Calculated properties

Fm-3m Al(100) on P-6m2 MoC(10-10), fit 2
functional: r2SCAN+rVV10
work of separation (WoS): 4.40 J/m^2
minimum atom–atom distance between film and substrate: 2.08 Å
work function difference (Al minus MoC): -0.979 eV

rhombohedral Bi(0001)/fcc Cu(111), coincidence cell 2
functional: r2SCAN+rVV10
work of separation (WoS): 1.27 J/m^2
minimum atom–atom distance between film and substrate: 2.80 Å
work function difference (Bi minus Cu): -1.06 eV

R32 Ni3S2(10-11) on P-62m CaP(10-10)
functional: r2SCAN+rVV10
remark: this method failed a lab check: work of separation
work of separation (WoS): 1.58 J/m^2

I41md NbAs(001) on R-3m Ba2NF(10-14)
functional: r2SCAN+rVV10
remark: this method failed a lab check: work of separation
work of separation (WoS): 1.04 J/m^2